Crystal & Case & Theory & Remark & Result \\
\hline
O vacancy with added H near the amorphous ZrO₂/amorphous SiO₂ interface & 1.2 Å into the a-ZrO₂ from interface 1 & HISS & one site in one model; a metastable level in HSE06; the passivant doesn't stay bonded at the defect; includes a wider rearrangement of the stack; the same calculation in HSE06 missed its lab check & +2/+1 CTL referenced to the VBM of amorphous ZrO₂ 2.93 eV \\
O_i near the a-ZrO₂/a-Al₂O₃ interface & 1.2 Å from interface 2 inside amorphous Al₂O₃, coordinated by 1 Al + 1 O + 1 Zr in the 0 charge state and by 2 Al + 1 Zr in the -2 state & TASK & one site in one model; the defect moves or rebonds away from this site; not converged with the cell's size; its depth differs with its charge; the same calculation in HSE06 missed its lab check & 0/-2 CTL referenced to the VBM of amorphous ZrO₂ 1.45 eV \\